Relaxed structures from a DFT study of the reaction Se-Se + HCl → Se-Cl + H-Se of one molecule with one Se-Se bond in amorphous As2Se3

They can include metastable forms, forms that only their symmetry keeps from distorting, and reference structures, such as a clean host or a free molecule. Many lattices were held, and may come from another functional. Learned potentials proposed many of the starting structures, and made any amorphous part.

A cell of the film after the reaction (42 As, 1 Cl, 1 H and 63 Se atoms), relaxed in r2SCAN+rVV10:
107
Lattice="14.5359 -0.3876 0.4641 -0.3827 14.5631 0.4318 0.491 0.4593 14.5734" pbc="T T T"
As 2.763 -0.005 0.279
Se 4.538 6.165 0.401
Se 1.492 2.026 0.624
As 1.245 10.437 0.65
As 7.309 1.298 1.007
Se 8.869 12.923 1.092
As 6.549 12.159 1.319
Se 11.496 6.916 1.383
Se 1.762 8.201 1.357
Se 5.952 3.084 1.908
As 5.812 8.802 2.027
As 13.051 5.157 2.055
As 9.342 3.902 2.229
Se 7.705 7.28 2.345
As 12.857 8.713 2.335
Se 2.542 11.403 2.494
Se 11.021 10.363 2.577
Se 5.781 14.052 2.589
As 2.36 2.622 2.782
Se 2.041 5.067 2.823
As 4.36 5.707 2.773
Se 8.835 1.611 2.857
As 12.67 12.194 3.038
Se 11.601 3.512 3.071
Se 6.523 10.746 3.295
Se 11.433 14.153 3.619
Se 4.289 7.969 3.703
Se 0.269 2.285 3.89
As 0.928 11.103 4.283
Se 13.414 7.921 4.502
As 7.074 6.623 4.591
Se 0.878 13.429 5.027
Se 8.682 4.891 5.127
As 11.409 6.673 5.114
As 12.261 0.008 5.541
Se 8.308 8.476 5.531
As 1.133 3.745 5.634
Se 12.602 4.699 5.867
Se 9.433 11.506 5.937
Se 2.375 10.168 6.002
Se 9.95 0.295 6.196
Se 3 2.239 6.168
As 4.632 12.548 6.197
Se 6.575 14.028 6.239
As 11.714 12.151 6.431
Se 1.027 6.819 6.674
Se 4.443 6.02 6.895
Se 9.669 2.424 7.087
Se 5.963 10.864 7.322
Se 8.04 5.283 7.36
Se 11.197 7.47 7.38
As 1.034 13.351 7.406
As 7.828 12.444 7.559
As 8.826 7.592 7.688
Se 13.62 9.511 7.651
As 1.149 10.918 7.917
Se 14.246 2.873 7.961
As 13.562 5.215 8.039
Se 3.363 13.495 8.046
Se 5.587 2.198 8.174
As 3.32 3.052 8.402
As 2.598 6.468 8.408
As 5.687 7.491 8.355
Se 11.898 12.599 8.778
Se 3.619 8.68 8.897
As 11.86 10.203 9.15
As 10.337 2.032 9.381
Se 1.776 1.39 9.507
Se 11.25 4.278 9.568
Se 5.812 5.673 9.947
Se 7.642 9.901 9.946
Se 6.85 14.163 10.12
As 6.453 1.785 10.394
Se 8.504 3.056 10.548
Se 0.303 5.067 10.543
Cl 12.172 7.612 10.728
As 1.515 9.052 11.181
As 1.08 2.911 11.345
Se 12.797 9.975 11.379
As 6.189 11.014 11.514
As 3.884 1.176 11.566
Se 3.378 3.595 11.643
Se 2.316 11.368 11.642
As 12.474 4.473 11.701
Se 8.95 6.798 11.703
As 9.068 9.182 11.828
H 0.164 12.434 11.918
Se 9.677 12.707 11.937
As 6.579 6.55 12.069
Se 13.261 12.408 12.09
As 7.327 13.156 12.236
Se 3.21 7.765 12.273
Se 12.314 2.166 12.366
Se 6.844 4.293 12.884
Se 1.627 14.754 13.227
Se 7.172 9.682 13.289
Se 14.526 8.28 13.482
Se 5.261 1.062 13.625
Se 3.541 11.217 13.615
As 1.649 7.266 14.065
As 9.969 11.651 14.106
Se 10.186 4.148 14.43
As 12.501 11.549 14.358
As 5.072 4.187 14.533
Se 13.872 4.367 14.582
As 12.109 2.711 14.742
Se 13.226 13.585 15.382

A cell of the film after the reaction (42 As, 1 Cl, 1 H and 63 Se atoms), relaxed in r2SCAN+rVV10:
107
Lattice="14.635 -0.0197 0.0833 -0.0248 14.6683 -0.4297 0.09 -0.4382 14.8518" pbc="T T T"
Se 5.584 11.943 -0.213
As 1.908 4.767 -0.104
As 10.588 9.671 0.003
Se 11.52 0.267 0.239
Se 2.476 13.711 0.431
Se 4.014 5.806 0.52
As 3.35 11.465 0.553
Se 12.042 11.497 0.557
Se 13.83 9.981 0.762
Se 7.62 0.266 1.128
As 7.008 10.573 1.224
As 9.309 13.337 1.501
Se 12.765 6.529 1.622
As 10.433 1.749 1.791
As 10.381 6.625 1.882
Se 12.387 3.156 2.073
Se 6.09 3.264 2.17
Se 1.057 7.872 2.186
Se 10.168 9.017 2.289
Se 0.344 1.146 2.376
As 13.42 8.603 2.71
As 1.975 14.23 2.725
Se 0.641 12.211 2.916
Se 7.938 11.968 2.979
Se 5.263 14.514 3.146
Se 6.929 7.281 3.211
As 7.143 1.358 3.254
Se 2.854 3.185 3.466
Se 10.519 0.025 3.571
As 2.254 9.265 3.792
As 4.958 4.19 4.108
Se 10.326 5.915 4.182
Se 14.361 4.807 4.348
As 12.594 3.166 4.456
As 13.826 0.992 4.561
As 7.917 5.583 4.597
Se 3.168 7.296 4.849
As 7.687 8.845 4.927
Se 12.541 12.111 4.87
As 0.271 12.097 5.282
As 4.125 0.855 5.423
As 1.577 3.861 5.451
Se 0.674 9.697 5.557
Se 5.735 10.006 5.673
Se 5.722 2.673 5.851
Se 11.139 8.874 5.991
Se 0.686 1.751 6.197
Se 9.404 11.991 6.175
Se 4.901 13.665 6.371
Se 8.351 0.664 6.628
As 9.575 2.791 6.596
Se 7.817 7.033 6.551
As 4.004 8.608 6.691
As 11.538 11.098 6.811
As 11.948 0.216 7.059
As 12.337 5.649 7.488
As 12.752 8.067 7.593
As 9.744 13.964 7.565
Se 5.149 6.845 7.898
Se 8.294 4.148 8.15
Se 11.29 2.283 8.184
Se 14.619 5.252 8.245
Se 3.444 13.489 8.213
Se 13.434 14.126 8.346
As 3.554 4.184 8.404
As 6.719 2.43 8.827
Se 5.563 10.792 8.883
Se 3.066 6.432 9.126
As 7.53 9.41 9.157
Se 11.422 6.984 9.254
As 7.178 13.857 9.358
Se 2.008 2.631 9.547
As 14.38 3.377 9.733
As 9.153 11.219 9.817
Se 5.372 4.09 10.004
As 4.879 0.178 10.057
Se 1.832 9.572 10.125
As 11.829 13.854 10.143
Se 7.974 1.352 10.584
As 12.55 10.375 10.555
As 0.359 7.792 10.983
Se 7.861 6.409 11.11
Se 4.927 11.199 11.121
Cl 10.694 4.382 11.165
Se 6.71 8.482 11.212
Se 7.944 12.682 11.303
Se 10.327 9.837 11.367
Se 13.113 12.467 11.609
Se 12.254 1.206 11.809
As 3.476 9.363 11.843
Se 14.313 4.29 12.013
Se 4.1 -0.254 12.271
As 1.951 4.974 12.297
Se 13.463 9.107 12.361
As 3.757 2.126 12.552
Se 11.045 5.823 12.788
Se 1.461 7.229 13.047
As 10.359 0.561 13.146
As 8.915 6.859 13.196
Se 2.267 10.887 13.297
Se 5.916 2.616 13.5
As 5.598 4.99 13.457
Se 9.697 2.744 13.933
Se 8.642 10.438 14.255
Se 2.382 1.98 14.524
H 8.499 2.111 14.525
Se 7.603 5.412 14.717

A cell of the film with the gas or its products, at a minimum along the reaction's path (42 As, 1 Cl, 1 H and 63 Se atoms), relaxed in r2SCAN+rVV10:
107
Lattice="14.4986 0.0658 0.3982 0.066 14.5726 -0.5141 0.3982 -0.5143 14.3585" pbc="T T T"
Cl 1.105 8.757 -0.029
Se 4.508 5.647 0.266
As 11.832 3.432 0.482
Se 7.73 3.204 0.565
Se 8.532 13.591 0.57
As 0.956 13.904 0.574
Se 12.372 6.922 0.92
As 8.82 8.562 1.295
H 1.022 8.7 1.318
Se 3.239 14.083 1.324
As 14.472 5.864 1.468
Se 0.285 11.732 1.49
Se 10.974 1.501 1.643
Se 2.675 3.368 1.595
Se 10.1 10.505 1.784
Se 13.755 3.575 1.922
As 4.928 4.143 2.071
Se 3.764 10.188 2.095
As 7.003 12.829 2.26
As 8.916 2.341 2.544
Se 6.853 8.419 2.822
As 9.733 4.702 2.864
As 3.474 7.884 2.918
Se 5.923 0.395 3.228
Se 11.513 13.201 3.216
Se 1.123 8.381 3.395
Se 10.228 7.798 3.744
As 5.458 10.356 3.764
Se 7.608 5.141 3.894
Se 14.495 6.373 3.86
As 13.798 12.676 3.903
As 2.219 -0.094 3.993
As 2.187 3.657 3.974
Se 4.104 5.104 4.246
Se 8.206 13.004 4.353
As 8.145 7.428 4.689
Se 3.628 12.955 4.745
Se 11.191 4.457 4.764
Se 13.12 10.586 4.901
As 10.894 11.591 4.939
Se 3.388 1.766 4.966
Se 13.643 1.682 5.099
Se 4.475 8.566 5.053
As 11.217 2.095 5.218
As 1.703 11.737 5.55
As 6.521 0.077 5.636
Se 7.702 2.166 5.77
Se 7.667 10.358 6.481
Se 11.082 13.291 6.674
Se 2.478 6.716 7.013
As 2.045 4.375 7.059
Se 0.753 13.414 7.056
As 6.024 11.909 7.222
Se 11.09 6.758 7.354
Se 2.897 10.695 7.374
As 13.806 2.139 7.458
Se 14.146 4.544 7.535
Se 11.416 2.339 7.662
Se 8.171 4.787 7.786
Se 14.181 8.782 7.827
Se 7.579 13.677 7.943
As 8.13 2.393 8.143
Se 10.786 10.019 8.096
Se 3.803 -0.103 8.373
As 7.848 8.89 8.443
As 12.198 11.986 8.354
As 2.387 12.722 8.709
As 0.941 7.204 8.813
Se 5.45 8.628 8.818
As 10.218 5.217 8.984
As 12.128 8.233 8.991
Se 5.956 2.44 9.172
Se 2.717 4.052 9.388
As 5.563 10.899 9.541
As 5.75 0.12 9.823
Se 7.868 10.592 10.144
Se 11.251 13.32 10.132
Se 2.34 8.649 10.152
As 0.776 3.093 10.338
Se 9.318 6.886 10.546
Se 14.096 11.01 10.616
Se 1.579 0.858 10.95
Se 5.058 5.739 10.882
As 13.342 13.214 11.376
Se 8.862 3.623 11.561
As 3.129 6.924 11.725
As 4.05 13.535 11.718
Se 12.252 5.12 11.775
As 6.439 7.379 12.04
Se 8.263 0.176 12.192
Se 1.358 3.87 12.549
As 9.972 5.576 12.465
Se 11.944 8.743 12.636
Se 1.937 12.684 12.692
Se 5.888 12.412 12.825
Se 4.499 8.555 12.856
As 13.85 10.281 12.918
Se 4.588 1.133 13.031
Se 13.065 1.503 13.032
As 13.412 6.852 12.988
As 9.577 1.963 13.143
As 0.921 1.546 13.19
Se 12.77 12.343 13.575
As 6.619 0.047 14.003
Se 7.031 6.038 14.032
As 9.73 10.938 14.02
Se 7.837 9.453 14.074

A cell of the film with the gas or its products, at a minimum along the reaction's path (42 As, 1 Cl, 1 H and 63 Se atoms), relaxed in r2SCAN+rVV10:
107
Lattice="14.4986 0.0658 0.3982 0.066 14.5726 -0.5141 0.3982 -0.5143 14.3585" pbc="T T T"
As 11.784 3.329 0.408
Se 7.855 3.127 0.541
Se 12.459 6.822 0.465
As 0.782 13.858 0.516
Se 4.348 6.337 0.63
Se 8.561 13.538 0.659
As 14.498 5.567 0.889
Cl 1.276 8.258 1.193
As 8.94 8.417 1.152
Se 0.214 11.583 1.293
Se 2.595 3.274 1.413
Se 3.016 14.048 1.365
Se 11.035 1.357 1.573
As 4.795 4.236 1.731
Se 10.242 10.346 1.695
Se 13.591 3.615 1.973
Se 4.231 10.257 2.268
As 7.067 12.817 2.397
As 8.973 2.158 2.527
Se 0.472 6.698 2.527
Se 7.086 8.308 2.815
As 9.853 4.482 2.896
Se 11.455 13.116 3.077
Se 5.68 0.24 3.243
H 1.243 10.067 3.358
As 1.884 14.401 3.437
As 3.481 8.296 3.462
Se 10.507 7.574 3.583
Se 7.682 5.091 3.696
As 13.686 12.4 3.745
As 2.113 3.722 3.756
As 6.008 10.322 3.881
Se 4.22 4.846 4.03
Se 8.287 13.344 4.423
Se 12.854 10.272 4.544
As 8.45 7.286 4.597
Se 1.464 9.224 4.556
As 10.777 11.521 4.811
Se 3.111 12.91 4.844
Se 13.489 1.536 5.01
Se 2.873 1.726 4.996
Se 11.05 4.283 4.975
Se 5 8.692 5.329
As 11.128 1.94 5.467
As 6.278 0.052 5.662
Se 7.051 2.317 5.707
As 1.252 11.879 5.963
Se 7.774 10.375 6.545
Se 11.262 13.173 6.541
As 2.096 4.627 6.624
Se 14.204 4.707 7.149
Se 2.611 6.904 7.159
As 6.071 11.933 7.185
As 14.016 2.263 7.253
Se 10.901 6.684 7.353
Se 2.737 10.791 7.505
Se 7.849 4.852 7.737
Se 0.676 13.648 7.681
Se 11.667 2.308 7.83
Se 7.645 13.697 7.848
As 7.986 2.452 7.922
Se 14.058 8.506 7.889
Se 10.776 9.921 8.026
As 12.263 11.833 8.27
Se 3.952 -0.189 8.454
As 7.874 8.964 8.557
Se 2.843 3.557 8.669
As 9.91 5.18 8.936
As 0.95 7.07 8.896
Se 5.45 8.729 8.915
As 11.97 8.078 9.025
As 2.485 12.754 8.964
Se 6.152 2.368 9.486
As 5.595 11.022 9.552
As 0.846 2.948 9.77
As 5.899 0.009 9.901
Se 11.318 13.157 10.042
Se 7.889 10.72 10.199
Se 2.14 8.646 10.287
Se 14.309 11.016 10.55
Se 9.082 6.788 10.604
Se 1.779 0.99 10.884
Se 4.641 5.751 11.037
As 13.449 13.194 11.218
Se 12.175 5.106 11.379
Se 8.835 3.511 11.581
Se 1.162 4.134 11.896
As 4.181 13.575 11.855
As 2.856 7.047 12.007
As 6.159 7.384 11.99
Se 8.387 -0.02 12.262
As 10.016 5.456 12.397
Se 11.958 8.79 12.424
As 13.401 6.837 12.553
Se 1.93 12.886 12.624
As 13.941 10.214 12.802
Se 4.341 8.702 12.947
Se 13.149 1.496 12.95
As 0.983 1.922 12.955
Se 4.798 1.172 13.112
As 9.668 1.842 13.112
Se 5.881 12.372 13.072
Se 12.906 12.306 13.427
Se 6.853 6.102 13.991
Se 7.972 9.338 13.989
As 9.789 10.905 14.042
As 6.773 -0.005 14.107

A cell of the film after the reaction (42 As, 1 Cl, 1 H and 63 Se atoms), relaxed in r2SCAN+rVV10:
107
Lattice="14.4986 0.0658 0.3982 0.066 14.5726 -0.5141 0.3982 -0.5143 14.3585" pbc="T T T"
Se 4.422 5.638 0.217
As 11.776 3.331 0.417
Se 7.842 3.154 0.519
Se 12.44 6.856 0.469
As 0.789 13.839 0.506
Se 8.575 13.514 0.633
As 14.466 5.588 0.875
Cl 1.379 8.205 1.129
As 8.992 8.384 1.229
Se 0.226 11.562 1.287
Se 2.686 3.255 1.443
Se 3.015 14.051 1.365
Se 11 1.367 1.575
Se 10.251 10.349 1.719
As 4.934 4.037 1.902
Se 13.585 3.635 1.981
Se 4.275 10.353 2.277
As 7.114 12.805 2.402
As 8.931 2.168 2.512
Se 0.493 6.718 2.497
Se 7.092 8.322 2.832
As 9.825 4.478 2.906
Se 11.479 13.118 3.081
Se 5.693 0.208 3.234
H 1.238 10.028 3.293
As 3.536 8.339 3.393
Se 10.473 7.584 3.61
Se 7.655 5.097 3.71
As 13.712 12.397 3.735
As 2.131 3.779 3.76
As 1.825 -0.114 3.949
As 6.037 10.354 3.905
Se 4.197 4.957 4.079
Se 8.337 13.384 4.413
Se 1.509 9.205 4.496
As 8.412 7.284 4.63
Se 12.882 10.279 4.56
As 10.805 11.533 4.827
Se 3.11 12.967 4.849
Se 13.478 1.557 5.022
Se 2.916 1.776 4.98
Se 11.01 4.27 4.992
Se 4.998 8.705 5.31
As 11.113 1.925 5.486
As 6.301 0.052 5.652
Se 7.06 2.323 5.685
As 1.258 11.908 5.948
Se 7.789 10.399 6.545
Se 11.284 13.188 6.551
As 2.06 4.622 6.658
Se 14.167 4.714 7.198
Se 2.607 6.902 7.157
As 6.083 11.953 7.185
As 13.995 2.27 7.274
Se 10.9 6.69 7.354
Se 2.747 10.802 7.475
Se 7.821 4.876 7.729
Se 0.671 13.643 7.684
Se 11.647 2.3 7.848
As 7.973 2.477 7.907
Se 14.06 8.527 7.87
Se 7.647 13.72 7.851
Se 10.777 9.93 8.027
As 12.266 11.839 8.285
Se 3.943 -0.173 8.448
As 7.877 8.977 8.552
Se 2.807 3.605 8.733
As 9.882 5.199 8.938
As 0.95 7.101 8.891
Se 5.455 8.749 8.915
As 11.98 8.088 9.015
As 2.495 12.751 8.953
Se 6.129 2.388 9.457
As 5.611 11.041 9.551
As 0.817 2.93 9.799
As 5.89 0.031 9.893
Se 11.313 13.162 10.054
Se 7.904 10.732 10.195
Se 2.151 8.686 10.264
Se 9.051 6.819 10.586
Se 14.293 11.01 10.559
Se 1.763 0.972 10.907
Se 4.682 5.823 11.02
As 13.439 13.186 11.238
Se 12.104 5.096 11.402
Se 8.773 3.524 11.563
Se 1.13 4.117 11.922
As 4.188 13.55 11.854
As 2.846 7.074 11.968
As 6.157 7.452 12.065
Se 8.386 -0.009 12.254
As 9.928 5.476 12.402
Se 11.911 8.793 12.42
As 13.346 6.831 12.537
Se 1.944 12.84 12.624
As 13.908 10.194 12.806
Se 13.138 1.477 12.976
As 0.971 1.907 12.981
Se 4.276 8.699 13.019
Se 4.787 1.151 13.116
As 9.651 1.874 13.081
Se 5.901 12.365 13.073
Se 12.891 12.29 13.442
Se 6.905 6.109 13.98
Se 7.963 9.305 14.05
As 9.785 10.857 14.038
As 6.772 -0.007 14.101

A cell of the film with the gas or its products, at a minimum along the reaction's path (42 As, 1 Cl, 1 H and 63 Se atoms), relaxed in r2SCAN+rVV10:
107
Lattice="14.5359 -0.3876 0.4641 -0.3827 14.5631 0.4318 0.491 0.4593 14.5734" pbc="T T T"
Se 4.657 5.946 0.354
Se 1.359 1.524 0.672
As 11.535 2.181 0.661
Se 13.437 3.67 0.654
As 2.456 14.165 0.836
Se 1.193 7.872 0.856
As 7.257 1.133 1.172
Se 11.405 6.805 1.501
As 6.335 12.127 1.538
Se 8.666 12.796 1.624
Se 5.939 2.956 2.049
As 5.488 8.767 1.967
Se 2.668 10.986 2.104
Se 1.879 4.771 2.345
As 12.717 8.669 2.354
As 9.104 3.804 2.51
As 12.869 5.12 2.497
Se 7.372 7.395 2.631
Se 10.921 10.3 2.629
As 12.738 11.951 2.574
As 4.155 5.511 2.684
Se 5.416 14.06 2.656
As 2.144 2.352 2.777
Se 8.882 1.423 2.935
Se 3.744 7.803 3.365
Se 6.059 10.621 3.427
Se 11.298 3.653 3.602
Se 11.89 13.885 3.686
As 1.181 11.085 4.001
Se 0.145 2.224 4.124
Se 1.414 13.462 4.369
Se 13.349 8.02 4.582
As 6.866 7.678 4.962
Se 9.162 12.201 5.212
As 1.187 4 5.446
Se 7.807 5.512 5.35
As 11.437 6.844 5.513
Se 8.837 8.907 5.686
H 9.516 1.889 5.793
Se 2.661 10.284 5.779
As 4.706 12.641 5.846
Se 3.26 2.783 5.969
As 12.388 13.473 6.035
Se 6.604 14.17 5.973
Se 12.575 4.845 6.229
As 11.197 11.262 6.184
Se 10.801 0.136 6.323
Cl 8.583 2.617 6.351
Se 1.111 7.131 6.469
As 1.205 13.644 6.762
Se 4.58 6.04 7.011
Se 5.905 10.982 7.183
As 7.818 12.514 7.173
Se 13.888 9.925 7.463
Se 3.479 13.89 7.513
As 1.464 11.328 7.578
Se 0.294 3.687 7.66
Se 8.126 5.787 7.655
Se 11.755 1.725 7.844
Se 11.409 7.771 7.765
As 9.031 8.088 7.897
Se 5.626 2.314 8.015
As 13.881 5.523 8.125
As 2.591 6.626 8.266
As 3.341 3.071 8.371
Se 10.849 11.737 8.555
As 5.733 7.337 8.698
Se 3.616 8.748 8.818
Se 1.896 1.156 9.107
As 12.581 10.253 9.456
Se 7.413 14.359 9.624
As 10.566 1.776 9.987
Se 8.543 3.152 10.034
Se 11.618 3.971 9.975
As 6.597 1.7 10.111
As 7.859 10.786 10.143
Se 5.374 5.486 10.204
As 1.581 9.496 10.711
Se 13.919 11.955 10.662
Se 0.558 4.548 10.929
As 1.157 2.203 11.187
Se 8.819 6.528 11.324
Se 9.79 10.083 11.425
Se 3.053 11.34 11.444
As 7.034 12.846 11.431
Se 6.387 9.385 11.524
As 4.021 0.495 11.648
Se 12.049 12.97 11.692
Se 3.392 2.849 11.776
Se 2.507 7.612 11.805
As 12.775 4.204 12.108
As 6.601 6.065 12.173
As 8.369 8.529 12.636
Se 8.932 13.716 12.616
Se 12.39 1.982 12.922
Se 6.812 3.801 12.914
Se 14.314 9.21 12.932
As 0.641 7.554 13.375
Se 1.758 14.122 13.354
Se 3.737 10.581 13.517
Se 5.348 0.581 13.686
As 11.901 11.752 13.807
As 9.377 11.943 14.165
As 5.102 3.976 14.631
Se 10.241 4.202 14.76
As 1.7 10.698 14.85
Se 12.844 13.571 15.052

A cell of the film with the gas or its products, at a minimum along the reaction's path (42 As, 1 Cl, 1 H and 63 Se atoms), relaxed in r2SCAN+rVV10:
107
Lattice="14.5359 -0.3876 0.4641 -0.3827 14.5631 0.4318 0.491 0.4593 14.5734" pbc="T T T"
As 1.552 10.41 0.403
Se 1.381 1.834 0.644
As 2.308 14.357 0.918
As 7.313 1.15 1.118
Se 1.568 8.088 1.12
As 6.621 12.112 1.436
Se 8.901 12.965 1.388
Se 11.446 6.783 1.625
Se 5.886 2.937 1.905
As 6.015 8.669 1.955
Se 2.994 11.18 2.228
As 12.997 5.032 2.293
As 12.812 8.71 2.283
As 9.253 3.793 2.444
Se 1.987 5.035 2.528
Se 7.817 7.13 2.473
Se 10.93 10.256 2.501
As 4.345 5.571 2.62
As 12.713 11.942 2.732
Se 5.668 13.955 2.664
As 2.215 2.599 2.751
Se 8.791 1.484 3.001
Se 11.515 3.386 3.273
Se 6.588 10.59 3.33
Se 4.287 7.864 3.439
Se 11.754 13.902 3.691
Se 0.156 2.422 3.982
As 1.399 11.174 4.03
Se 13.458 8.373 4.572
As 7.103 6.527 4.71
Se 1.615 13.509 4.662
Cl 6.07 3.146 5.21
Se 8.985 5.125 5.285
As 11.424 7.247 5.303
H 4.832 2.855 5.575
As 1.262 3.852 5.604
Se 9.233 11.636 5.644
Se 8.031 8.546 5.678
Se 2.782 10.168 5.764
Se 12.491 5.155 5.946
Se 10.355 0.23 6.008
As 12.219 13.9 6.074
Se 2.832 2.124 6.344
As 4.851 12.659 6.301
Se 6.692 14.243 6.293
Se 1.121 7.03 6.419
As 11.498 11.536 6.455
Se 4.452 5.911 6.87
Se 10.545 2.34 6.986
As 1.221 13.391 7.029
Se 8.408 5.395 7.541
As 8.044 12.652 7.499
Se 11.148 8.104 7.555
As 1.603 11.031 7.648
Se 13.969 9.613 7.704
Se 6.118 11.115 7.682
As 8.754 7.812 7.84
Se 14.379 3.26 7.971
As 13.713 5.6 7.957
Se 3.408 13.584 8.051
As 2.56 6.533 8.243
Se 5.366 2.137 8.416
As 5.732 7.22 8.461
As 3.064 2.895 8.675
Se 3.726 8.629 8.791
Se 11.275 12.048 8.793
As 10.538 1.884 9.369
Se 1.52 1.155 9.529
Se 11.343 4.132 9.69
As 12.762 10.284 9.651
Se 5.584 5.374 9.989
Se 6.42 13.914 9.968
Se 8.479 2.841 10.242
As 7.98 10.825 10.175
As 6.413 1.526 10.488
Se 0.321 4.713 10.797
Se 14.376 11.742 10.814
As 1.83 9.372 10.927
Se 6.467 9.265 11.294
Se 9.932 9.986 11.366
As 0.954 2.489 11.511
Se 8.906 6.513 11.458
Se 3.228 11.332 11.514
As 3.878 0.739 11.738
Se 3.275 3.141 11.753
As 7.222 12.618 11.819
Se 12.709 13.072 11.806
As 12.491 4.297 11.864
As 6.595 6.102 12.036
Se 2.942 7.589 12.048
Se 9.287 13.759 12.24
Se 12.173 2.057 12.607
As 8.408 8.573 12.616
Se 6.834 3.866 12.842
Se 14.634 9.022 13.167
Se 1.638 14.313 13.426
Se 4.037 10.738 13.599
As 1.16 7.507 13.713
Se 5.211 0.726 13.769
As 12.223 11.815 13.826
As 9.697 12.11 13.947
As 5.076 4.001 14.506
Se 10.123 4.09 14.643
Se 13.81 4.244 14.807
Se 5.159 6.451 14.842
As 12.015 2.63 15
Se 13.011 13.602 15.216

A cell of the film with the gas or its products, at a minimum along the reaction's path (42 As, 1 Cl, 1 H and 63 Se atoms), relaxed in r2SCAN+rVV10:
107
Lattice="14.5359 -0.3876 0.4641 -0.3827 14.5631 0.4318 0.491 0.4593 14.5734" pbc="T T T"
As 1.387 10.416 0.368
Se 4.626 6.008 0.455
Se 1.318 1.717 0.585
As 2.35 14.319 0.802
Se 1.472 8.092 1.037
As 7.274 1.137 1.18
As 6.423 12.094 1.595
Se 8.731 12.853 1.6
Se 11.182 6.593 1.753
Se 5.967 2.971 2.064
As 5.724 8.745 2.111
As 12.632 8.497 2.22
Se 2.882 11.131 2.182
As 12.77 11.706 2.323
As 12.865 4.946 2.376
Se 10.86 10.152 2.406
As 9.2 3.702 2.55
Se 1.828 4.961 2.469
Se 7.616 7.281 2.565
Se 5.414 14.043 2.608
As 2.138 2.518 2.683
As 4.15 5.568 2.782
Se 8.766 1.375 3.069
Se 11.453 3.262 3.376
Se 6.312 10.626 3.531
Se 4.006 7.857 3.572
Se 12.158 13.58 3.639
Se 0.115 2.194 3.939
As 1.357 11.431 4.016
Se 13.391 8.24 4.494
Se 2.119 13.654 4.569
As 7.104 6.967 4.887
Se 9.261 12.3 5.345
As 11.43 7.08 5.381
As 1.064 3.845 5.45
Se 8.621 5.187 5.469
Se 8.459 8.819 5.7
Se 2.538 10.224 5.792
As 12.904 12.913 5.837
Se 6.5 14.086 5.847
H 10.948 -0.084 5.954
Se 3.05 2.516 6.05
Se 12.573 5.009 5.975
As 4.677 12.497 6.211
As 11.173 11.134 6.263
Se 12.317 0.3 6.394
Se 1.124 6.953 6.405
Cl 8.687 1.593 6.594
As 1.291 13.677 6.837
Se 4.53 6.115 6.964
Se 10.405 2.832 7.267
As 7.899 12.762 7.26
Se 13.83 9.741 7.564
Se 6.116 11.088 7.61
As 1.37 11.282 7.599
Se 8.144 5.713 7.704
Se 11.296 7.778 7.705
As 8.904 8.043 7.906
Se 14.426 3.138 7.983
As 13.774 5.477 7.997
Se 3.441 13.586 7.999
Se 5.445 2.342 8.101
As 2.551 6.589 8.265
As 3.135 3.038 8.402
Se 10.868 11.739 8.587
As 5.648 7.441 8.653
Se 3.544 8.766 8.819
Se 1.698 1.183 9.272
As 12.522 10.194 9.518
As 10.3 2.242 9.618
Se 7.219 14.471 9.715
Se 11.352 4.394 9.84
Se 5.346 5.563 10.138
As 7.861 10.936 10.126
As 6.388 1.773 10.227
Se 8.266 3.326 10.305
Se 13.912 11.882 10.671
Se 0.389 4.693 10.771
As 1.585 9.483 10.862
As 1.016 2.398 11.286
Se 6.265 9.519 11.318
Se 8.664 6.659 11.525
Se 9.721 10.109 11.502
Se 2.985 11.426 11.456
As 7.027 12.935 11.53
As 3.907 0.703 11.638
Se 11.999 12.966 11.575
Se 3.281 3.073 11.75
Se 2.682 7.678 11.95
As 12.609 4.372 11.967
As 6.398 6.182 12.203
Se 12.17 2.109 12.605
Se 8.994 13.837 12.565
As 8.129 8.72 12.675
Se 6.639 3.916 12.945
Se 14.419 9.141 13.159
Se 1.653 14.283 13.324
Se 3.84 10.784 13.507
As 0.931 7.593 13.645
Se 5.254 0.715 13.671
As 11.833 11.724 13.659
As 9.357 12.033 14.104
As 5.021 4.043 14.739
Se 10.066 4.041 14.736
Se 13.78 4.145 14.926
Se 12.812 13.499 14.936
As 11.957 2.559 15.007
